- rhombohedral CdZnSn$_2$GeTe$_5$ [R3m, no. 160]: r2SCANh magnetic moment 0.0 μ_B/atom
- rhombohedral HgInPSe [R3m, no. 160]: r²SCAN electron-phonon coupling strength calculated with r2SCAN at a hole concentration of 0.1 per atom 0.22, ω$_{log}$ (r2SCAN, 0.1 holes/atom) 8.6 meV, superconducting T$_c$ from an anisotropic r2SCAN calculation at a hole concentration of 0.1 per atom 0.0 K, r2SCAN superconducting transition temperature at a doping of 0.1 holes per atom 0.0 K
- orthorhombic PbHfF$_6$ [Cmme, no. 67]: r²SCAN high-frequency dielectric constant ε$_∞$ 2.84, frequency of the lowest-lying optical mode -33 1/cm, maximum zone-center phonon frequency with LO-TO splitting 571 1/cm, maximum refractive index n over all polarization directions 1.69, max. principal BEC of Hf 5.19 e
- cubic SnS [P2$_1$3, no. 198], temperature: 300, bands: hse06, carriers: holes, doping: 19: strained cells' levels (r2SCAN, without spin-orbit coupling) hole deformation potential 1.4 eV
- monoclinic ZrSn$_3$O$_8$ [P2/m, no. 10], temperature: 300: r²SCAN r2SCAN Boltzmann-transport lattice thermal conductivity κ$_l$ along the best-conducting direction at 300 K 39.73 W m⁻¹ K⁻¹, r2SCAN-BTE orientationally averaged lattice thermal conductivity at 300 K in the isotopically pure limit 31.61 W m⁻¹ K⁻¹, Γ$_{4ph}$/Γ$_{total}$ of heat-carrying phonons at 300 K (r2SCAN, BTE) 3.0 %, Λ at κ$_{cum}$/κ$_L$ = 0.5 (r2SCAN phonon BTE, 300 K) 66.4 nm, lattice contribution to the thermal conductivity along a at 300 K (Boltzmann transport, r2SCAN functional) 24.82 W m⁻¹ K⁻¹, r2SCAN lattice thermal conductivity κ$_L$ in the b direction at 300 K from the phonon Boltzmann equation 39.73 W m⁻¹ K⁻¹
- rhombohedral AlSn$_2$NbO$_6$ [R3, no. 146]: r²SCAN volume per atom 16 Å3/atom
- trigonal Ti$_3$Nb$_2$C$_3$N$_2$ [P-3m1, no. 164], (01-14)-oriented surface: r²SCAN surface energy per unit area 2.0 J m-2
- orthorhombic ordered Cs$_{1.5}$K$_{0.5}$ReN$_3$ [Aem2, no. 39]: r²SCAN B$_0$ 28 GPa